First-principles data

the reaction cyclo[C(CH3)(NCH3)N(CH3)SiH]* → SiHN(C(CH3)(NCH3))(CH3)* on Ni(111) / rev-vdW-DF2 / C–Si distance in the transition state, breaking bond: 2.77 Å / imaginary frequency of the transition state (magnitude, rigid slab): 94 cm-1 / Bader charge on the adsorbate in the transition state (net): -0.01 e / zero-point energy contribution to the forward activation barrier: 0.01 eV